First-principles data

At the r²SCAN level, Li2SiTeO6 (R3) shows a clamped-ion permittivity ε_∞ computed with the r2SCAN functional of 3.20.